{"formula": "magnesium orthovanadate", "sg": "Cmce", "case": "+3.6% axial strain along [001] at fixed cross-section", "xc": "HSE06", "theoretical energy band gap [eV]": 4.91, "experiment": "unstrained Mg3V2O8 (Cmce): optical gap = 3.85 eV (fundamental absorption boundary, optical absorption)"}
{"formula": "Zn2C", "sg": "P63/mmc", "xc": "TM", "atomic volume [A^3/atom]": 13.7}
{"formula": "Y2Sc3N5", "sg": "R3m", "xc": "PBEsol", "atomic volume [A^3/atom]": 15.6}
{"formula": "CuNb₂S₅O", "sg": "P1", "case": "uniaxial strain ∥ [010]: +3%", "xc": "HSE12s", "atomic volume [A^3/atom]": 21.8}
{"formula": "Li₂MgSnSe₄", "sg": "P2/m", "xc": "PBEsol", "heat of formation [eV per atom]": -0.92}
{"formula": "RbKPdBrCl₃", "sg": "Pm", "xc": "HSE06", "theoretical energy band gap [eV]": 2.98}
{"formula": "LaCo₂Si", "sg": "R-3m", "xc": "PBEsol", "electronic DOS in a window of about ±0.2 eV centered on the Fermi energy [states/eV per atom]": 0.889, "⟨vF⟩ [10⁵ m/s]": 2.507, "shear modulus (VRH average) [GPa]": 35.08, "polycrystalline Young's modulus (Hill) [GPa]": 94.11, "elastic stiffness constant C11 [GPa]": 175.2, "elastic stiffness constant C12 [GPa]": 46.70}
{"formula": "HfTiZnGa", "sg": "I-4m2", "xc": "PBEsol", "electronic DOS in a window of about ±0.2 eV centered on the Fermi energy [states/eV per atom]": 0.784, "⟨vF⟩ [10⁵ m/s]": 3.433, "shear modulus (VRH average) [GPa]": 55.20, "polycrystalline Young's modulus (Hill) [GPa]": 144.3, "elastic stiffness constant C11 [GPa]": 185.9, "elastic stiffness constant C12 [GPa]": 80.81}
{"formula": "Mg₂Zn₂S₃Se", "sg": "Cmm2", "xc": "PET-OMAD-S (machine-learned potential)", "atomic volume [A^3/atom]": 21.6}
{"formula": "YGaSi₂", "sg": "P4/mmm", "xc": "MACE-MPA-0 (machine-learned potential)", "bulk modulus K [GPa]": 86}
{"formula": "GaAlBAs3", "sg": "C2221", "xc": "LDA", "hole eff. mass (directional harmonic avg.) [m₀]": 0.218}
{"formula": "Cs₃AuI₂", "sg": "Immm", "xc": "HSE06", "atomic volume [A^3/atom]": 57.3}